DFT results

bixbyite In2O3 in #206, Mg–Sn complex (Mg_In–Sn_In), charge +1, spin 1/2, on the In site with 6 O at a mean 2.18 Å and the In site with 6 O at a mean 2.19 Å, about C1 symmetry, nucleus: In with 6 O at 2.16 to 2.29 Å, 2.29 Å from the atom with the most spin / r2SCAN on HSE06 geometries / e²Qq/h of ¹¹⁵In 156 MHz / integrated spin magnetization in the atom's Voronoi volume -0.005 electrons